| formula | space group | theory | remark | excess enthalpy over a mechanical mixture of Cm Hf3S3Se2Te and Cm Re3S3Se2Te [meV per atom] |
|---|---|---|---|---|
| HfRe2S3Se2Te | Cm | r²SCAN+rVV10 | doubtful: the cell and its end members may not have kept one structure | -99.89 |